Crystal & System & Method & Remark & Result \\
\hline
AlH(N(CH$_{3}$)$_{2}$)2 adsorbate on the Al/Ni-terminated NiAl(110) slab & - & rev-vdW-DF2 & - & internal Al-H bond length of the adsorbate 1.82 Å \\
AlH2(EtCp) adsorbed on Al/Ir-terminated IrAl(110) & - & rev-vdW-DF2 & a bond is so stretched that an adsorbate may be little more than its pieces; a pose with a barely broken bond is lower; some starts fell apart, so it may be short-lived & internal Al-H bond length of the adsorbate 1.59 Å \\
AlH(CH$_{3}$)I on the γ-TiAl(110) surface terminated by Al & - & rev-vdW-DF2 & some starts fell apart, so it may be short-lived & internal Al-H bond length of the adsorbate 1.80 Å; internal Al-I bond length of the adsorbate 2.84 Å \\
AlH(Me-amd) adsorbed on the Cu(111) surface & Me-amd: N,N'-dimethylacetamidinate & rev-vdW-DF2 & - & internal Al-H bond length of the adsorbate 1.76 Å \\